DFT results

Calculations on Al substituting for B in LaB6 (Pm-3m) (8.33% Al) with PBE yield a density of states N(E) averaged over approximately EF ± 0.4 eV of 0.134 states/eV per atom. Calculations on Pb3SiGe4 (P-43m) with AM05 yield a density of states N(E) averaged over approximately EF ± 0.4 eV of 0.155 states/eV per atom, a highest zone-center phonon frequency of the computed cell of 321.2 cm⁻¹ and an alloy formation enthalpy from the F-43m parent compounds SiGe and PbGe of 48.31 meV/atom.